Within rVV10, HfTiSe6 (space group Pm) is found to have a mean atomic volume of 23 Å3/atom.
BaCaIrAgN (space group No. 74) (-1% (001) biaxial strain) was studied in DFT-r2SCAN (remark: without LO-TO splitting), where its top zone-centre optical mode equals 900 1/cm.
Cd$_2$Zn$_3$Al (space group No. 166) (fixed Mg$_2$Zn$_3$Al cell) was studied in N12, where its near-Fermi-level density of states (DOS, window half-width ≈ 0.2 eV) equals 0.334 states/eV per atom.
V$_3$W$_5$ (space group No. 229) was studied in HSE12, where its frequency of the lowest Γ-point optical mode (negative values denote imaginary frequencies) equals 156.3 1/cm.
Within DFT-r2SCAN, MgYZn$_2$Al (space group No. 119) (fixed MgYZn$_2$In cell) is found to have a near-Fermi-level density of states (DOS, window half-width ≈ 0.2 eV) of 0.435 states/eV per atom.
Cu$_2$ZnSiSSe$_3$ (space group No. 8) was studied in r²SCAN+D3(BJ), where its conduction-band effective mass equals 0.16 mₑ.
Within DFT-r2SCAN, Hf$_2$NbGe (space group No. 123) (remark: doubtful) is found to have an ω$_p$ ∥ c of 3.707 eV and a ρ$_0$ × λ (∥ c) of 17.02 10⁻¹⁶ Ω m².
Within DFT-r2SCAN, ordered Cd$_{0.2}$Hg$_{0.8}$Se (space group No. 82) (remark: without LO-TO splitting) is found to have a top zone-centre optical mode of 181 1/cm.